Computed values

When the (100) surface of RhCu2In (I-4m2) (7.8 Å film) is calculated with DFT-HSE06, the theoretical bandgap energy is 0.00 eV.